| Formula | Symmetry | System | Functional | Remark | Result |
|---|---|---|---|---|---|
| IrSi (010) | P2_1/c, monoclinic | 15.9 Å thick | r²SCAN | - | electronic DOS in a window of about ±0.2 eV centered on the Fermi energy 0.219 states/eV per atom |
| Co4Ga3Zn (10-10) | R-3m, rhombohedral | 5.8 Å thick | HSE | - | electronic DOS in a window of about ±0.2 eV centered on the Fermi energy 0.294 states/eV per atom; spin polarization ratio near the Fermi energy 20.31 %; highest spin moment of any atom 1.881 Bohr magnetons |
| In3Rh2 | - | film with its surfaces parallel to the (0001) planes, ≈11 Å thick, In → Ga substitution at the outermost In sites | HSE | - | electronic DOS in a window of about ±0.2 eV centered on the Fermi energy 0.407 states/eV per atom |
| LaNi2Zn5 | - | film with its surfaces parallel to the (010) planes, slab thickness of about 7 Å, indexed in the ordered cell, Zn atoms nearest the surface replaced with Hg | r²SCAN | doubtful | electronic DOS in a window of about ±0.2 eV centered on the Fermi energy 0.550 states/eV per atom |
| Si2Ti2V | P4/mbm, tetragonal | - | PBEsol+SOC | - | electronic DOS in a window of about ±0.2 eV centered on the Fermi energy 0.549 states/eV per atom |
| Al5CoCu2Ni2 (110) | P4mm, tetragonal | 4.1 Å thick | GGA-PBEsol | - | electronic DOS in a window of about ±0.2 eV centered on the Fermi energy 0.519 states/eV per atom; spin polarization ratio near the Fermi energy -3.52 %; highest spin moment of any atom 0.147 Bohr magnetons |
| SbScSe (110) | P4/nmm, tetragonal | 13.4 Å thick | HISS | doubtful | electronic DOS in a window of about ±0.2 eV centered on the Fermi energy 0.387 states/eV per atom |
| Mg2SrZn2 (100) | I4/mmm, tetragonal | 11.0 Å thick | GGA-PBEsol | - | electronic DOS in a window of about ±0.2 eV centered on the Fermi energy 0.583 states/eV per atom |